First-principles data

monoclinic hafnium dioxide (P21/c), Al(Hf), charge state -1, free-carrier scattering neglected, defect concentration 1 × 10²⁰ cm⁻³, T = 300 K, RTA; r²SCAN + T-matrix and Boltzmann transport (remark: this method missed its lab check on dopants that give free carriers; the defect's scattering is probably a little low; the host's anharmonic force constants fit less well than usual); frequency below which phonons contribute 50% of κ_L: 2.1 THz; phonon mean free path ℓ at which the normalised accumulated κ is 50%: 41 nm
the second intermediate in the aqueous cleavage of the Si-N bond of Si(NHSiH3)2(NH2)-NHSiH3 (a cluster model of silicon nitride) by HF, 3 further explicit waters, etchant at 1 mol/L, associative path; at this point: adduct; B3LYP-D4/C-PCM; distance between the central Si and the leaving N: 2.042 angstrom; new-bond length d(Si–F): 1.735 angstrom; angle of the new bond relative to the bond to the leaving group: 180 °
dipolar dissociation (DD) channel e⁻ + GeCl(OH)2 → [OH]⁻ + [GeCl(OH)]⁺ + e⁻ (gas phase); B2GP-PLYP-D3(BJ)//ωB97X-D3(BJ) (remark: not checked against measurements); thermochemical reaction threshold ΔE(0 K): 10.30 eV
freestanding Al2O3 thin film with (100) surfaces and 6 cation layers derived from the bulk θ structure (C2/m), 2 HCl adsorbed per side per 33 Å², (2×1) surface unit cell, indices of the 11.8 × 2.9 × 5.6 Å bulk cell; r²SCAN+rVV10 (remark: not checked against measurements); surface stress f along the 5.81 Å cell axis (f > 0 for tension): 0.92 N/m; transverse surface stress (90° to the 5.81 Å cell axis, tensile > 0): 0.87 N/m; magnitude of the surface stress f_xy (x along the 5.81 Å cell edge): 0.00 N/m
(2×1)-reconstructed Si0.5Ge0.5(100) surface with every dimer atom capped by a single Cl, after adsorbing 19.6 × 10¹⁴ O atoms/cm², 1.23 nm² surface cell; r²SCAN+rVV10 (remark: a rebuilt layer, which a real surface needn't reach; one random arrangement of the alloy); q_O from Bader charge analysis, averaged over added O with 2 Si in the first coordination shell: -1.69 e; d(O-Si), mean for added O bonded to 2 Si: 1.620 angstrom
clean W(110), reaction [S]* + SiH(NMe2)3 → NMe2* + [S]SiH(NMe2)2* (SiH(NMe2)3 = tris(dimethylamino)silane) at a full inhibitor layer of butanethiol (bound by BuSH → C4H9* + S* + ½ H2; 2.7 per nm²), 1.48 nm² supercell; optB88-vdW//r²SCAN+rVV10 (remark: not checked against measurements); reaction energy to the adsorbed products, relative to the separated reactants: 0.64 eV
bare Mo(110) vs. amorphous Si3N4, NH2 and NH densities 4.3 and 4.3 nm⁻², initial uptake of MoO2Cl2 after the inhibitor 1,2,4-triazole (100 Pa; a full layer wherever it stays), precursor pressure of 10 Pa; transition-state theory on optB88-vdW//r²SCAN+rVV10 (no better than guessing on published processes) (remark: r2SCAN+rVV10 missed its lab check on sticking probabilities; first steps on ideal surfaces, not a film's selectivity; one patch of a glass that a learned potential made; the limits are for a further step that takes 1 s or no time; the slab has a lower form; this approach missed its lab check on selectivity; uptake on Mo(110) may be too high); lower bound on the base-10 logarithm of the uptake rate on Mo(110) relative to Si3N4 at 550 °C: 4.7; orders of magnitude by which uptake on Mo(110) is faster than on Si3N4 at 550 °C, upper limit: 7.3
orthorhombic Pca2₁ Hf0.5Zr0.5O2, biaxially strained (0%) (001) film, single Hf16Zr16O64 SQS, coherent polarization reversal by exchange of the polar and nonpolar spacer layers; HSE06 on r²SCAN+rVV10 geometries; calculated band-gap energy (at the transition state): 6.08 eV
amorphous In-Ga-Zn oxide (In:Ga:Zn = 1:1:2), O atom (bonded to 1 In, 1 Ga and 2 Zn; 3.13 Å from the defect) at interstitial H (charge -1; as a hydroxyl; nearest metals Zn at 2.4 Å, Zn at 2.4 Å, Zn at 2.5 Å, Ga at 2.8 Å and In at 3.0 Å); DFT-r2SCAN (remark: not checked against measurements; a learned potential made the glass; it may ionize in a larger cell; metals trap two of the electrons, and in HSE06 such forms are almost never as stable as charge +1; without the cell's charged background, about 0.2 eV higher per unit of positive charge; with the core hole its sign may differ); ΔE_B(O 1s, initial state) with respect to the pristine-film O average: -0.48 eV; initial-state chemical shift of the O 1s XPS binding energy from the same atom's defect-free value: 0.10 eV
AsGaIn≡As• centre near the interface of Al2O3 on As-terminated In0.5Ga0.5As(001), 1.4 Å into the In0.5Ga0.5As from interface 2, the lower As-terminated (001) face of In0.5Ga0.5As against Al2O3, total charge 0, reaction: As-H → bare As + H in a nearby bond; DFT-r2SCAN (remark: one path at one site in one model; the bonds that change differ from those named; not checked against measurements); reverse reaction barrier: 1.35 eV
SiMe3(NHSiMe3) adsorbed on α-cristobalite SiO2(101) with 4.9 Si-CH3 per nm², intact molecule, surface coverage 0.61 nm^-2; ωB97M-V//r²SCAN+rVV10 (remark: not checked against measurements); E_ads (negative for stable adsorption): -0.56 eV
gallium(III) nitride, Cd(Ga), net magnetization 1 μB (q = 0), 0 μB (q = -1); HISS (remark: from an extrapolated curve; such barriers missed their lab check, and real ones can be far lower); hole capture barrier E_b (classical, CCD, initial charge state q = -1): 0.04 eV
Ru(acac)3 on clean Co(0001), intact molecule, surface coverage 0.68 nm^-2; rev-vdW-DF2; shortest bond length between an C atom of the adsorbate and an Co atom of the surface: 1.99 angstrom
SiH2I2(ads) → SiH2I(ads) + I(ads) on the Mo(110) surface; harmonic transition-state theory on RPBE//rev-vdW-DF2 (remark: it probably has a faster way to split; no saddle, as the path falls straight to the products; a reactant or product has no intact minimum; further bonds break past the saddle); log10 of the site-normalized backward rate constant in s⁻¹ at unit coverages, 300 °C: 8.3
N on O's site in amorphous InGaZnO4 of low density (5.24 g/cm³), at an O site originally bonded to Ga at 1.83 Å, Zn at 1.98 Å, In at 2.05 Å, Fermi level at the conduction band minimum, against ½N2 and ½O2; DFT-r2SCAN (remark: a learned potential made the glass; not checked against measurements, and a related check on crystals missed; one site in one model; the holes would rather be in the valence band); formation energy of the defect in the +1 charge state: 6.17 eV
zinc-blende GaAs (F-43m), interstitial B, in the growth that favours it most, with chemical potentials relative to the elements of -0.09 eV for B; r²SCAN with HSE06 band edges (remark: a lower state may be missing; not checked against measurements); defect formation energy ΔH_D,q (q = +3, E_F = E_V): 3.97 eV; defect formation energy ΔH_D,q (q = +2, E_F = E_V): 3.60 eV; defect formation energy ΔH_D,q (q = +1, E_F = E_V): 3.48 eV; defect formation energy ΔH_D,q (q = 0, E_F = E_V): 4.42 eV; defect formation energy ΔH_D,q (q = -1, E_F = E_V): 5.42 eV; defect formation energy ΔH_D,q (q = -2, E_F = E_V): 7.25 eV
amorphous hydrogenated silicon-rich nitride (SiN:H) with 13 atomic percent hydrogen (simulation cell Si52N56H16), reaction Si-N + H2 → Si-H + H-N of one molecule with one Si-N bond, attack at the Si of one SiN4 unit, 1.75 Å bond taken as typical, leaving N shared by 3 Si at 125° and 127° to this bond; PBE0-D3(BJ) on r²SCAN+rVV10 geometries (remark: the glass is a bond-switching model); calculated Γ-point band gap of the cell before the molecule is introduced: 3.99 eV; calculated cell bandgap at the Γ point with the molecule adjacent, prior to reaction: 3.99 eV; calculated Γ-point band gap of the product supercell: 4.01 eV
atomic F adsorbed on Ir(111), with a quarter layer of O in fcc hollows (2×2), 0.98 adsorbates per nm²; RPBE; shortest bond length between an F atom of the adsorbate and an Ir atom of the surface: 1.97 angstrom
amorphous C96H54 (a-C:H, [H] = 36 at.%), reaction C=C + HF → C(F)-CH of one molecule with one C=C bond, at one 1.37 Å bond picked for a low product, with the attacked C bonded to 1 H and 2 C, and the double bond's other C to 3 C at angles of 108° and 127° to the bond; r²SCAN on r²SCAN+rVV10 geometries (remark: not checked against measurements; the glass is a bond-switching model); pre-reaction complex (PRC) formation energy from the free gas molecule and the empty glass host: -0.27 eV
gas-phase reaction ZnMe(OCH2CF3) → ZnMe + OCH2CF3; a collision-limit estimate on r²SCAN-D4//PBE0-D3(BJ) (remark: not checked against measurements); upper limit of log10 k∞ (k∞ in s⁻¹) at 200 °C: -22.8; upper limit of log10 k∞ (k∞ in s⁻¹) at 300 °C: -15.6; upper limit of log10 k∞ (k∞ in s⁻¹) at 400 °C: -10.5
monoclinic gallia, C(O)–V(O) center, charge 0, on the Ga site with 4 O at 1.84 to 1.87 Å, the O site with 3 Ga at 1.84 to 1.94 Å and the O site with 4 Ga at 1.87 to 2.07 Å, atom: O with 4 Ga at 1.82 to 2.23 Å, 2.7 Å from the defect; DFT-r2SCAN; O Bader charge q (ground state): -1.32 e; change in O Bader charge relative to the perfect crystal: -0.01 e
clean β-Si3N4(10-10) surface, etch step SF4(g) → F (on 1 Si) + SF3 (on 2 N), with the surface's N-Si and N-Si parted (SF4 breaking its S-F bond), 1.32 nm² surface cell; HSE06-D3(BJ)//r²SCAN+rVV10 (remark: not checked against measurements); E(product) − E(separated reactants): -4.28 eV
single Cr atom on free-standing graphene with a C monovacancy, adsorbed state, relaxed; r²SCAN+rVV10; Cr Bader charge: 1.19 e; Hirshfeld moment on Cr: 2.36 μ_B; total magnetic moment: 2 μ_B; shortest Cr–C interatomic distance: 1.85 angstrom
cobalt at the coincidence-lattice interface between Ru(0001) and the Ta-terminated (0001) face of WC-type TaN, substitutional at the most loosely packed Ru site, 1.01 nm² per solute, 16:13 supercell matching, rotation 13.9°, in-plane strain in TaN of 2.2% and 2.2%; DFT-r2SCAN (remark: not checked against measurements; an idealized interface, with no sites tried inside the TaN); segregation energy relative to a substitutional site in bulk Ru (negative = favorable segregation): -0.24 eV